Calculated properties

Compound	Symmetry	System	Method	Remark	Result
AgSn₂	I4/mmm	neutral interstitial C (Cᵢ), simulation box of 27 atoms	PBEsol	-	density of states within about 0.4 eV of the Fermi level 0.387 states/eV per atom
MoInO4	Cmmm	-	PET-OMat-S (machine-learned potential)	-	shear modulus (Hill average) 76.50 GPa; Young's modulus (Hill average) 200.5 GPa; Poisson's ratio (Hill average) 0.310; longitudinal speed of sound in a polycrystal 6.758 km/s; transverse speed of sound in a polycrystal 3.543 km/s; elastic Debye temperature 508.6 K
LiBa₄Ta₃O₁₂	Im3̄m	-	LAK	-	calculated widest gap near the Fermi level 3.615 eV; calculated gap between filled and empty levels 3.615 eV
V₆B₃C	C2/m	-	HSE06	-	density of states within about 0.4 eV of the Fermi level 0.329 states/eV per atom
YPdSn	P31m	Pt at the Pd position (Pt_Pd) (next to 6 Sn and 3 Y), 1 out of 9	r²SCAN	-	density of states within about 0.4 eV of the Fermi level 0.371 states/eV per atom
Hf₂CrN₃(001) surface	Immm	t_film = 4.6 Å	HSEsol	doubtful	density of states within about 0.2 eV of the Fermi level 0.260 states/eV per atom; spin polarisation near the Fermi level 54.47 %
CaB2H8	P42/m	neutral Li interstitial, 44-atom cell, from the pure elements	HSE06	doubtful: it includes the strain energy of another functional's geometry	formation energy 1.50 eV
Ti₄Mo(100) surface	I4/m	t_film = 10.7 Å	HSEsol	doubtful: it includes the strain energy of another functional's geometry	surface energy 2.67 J/m²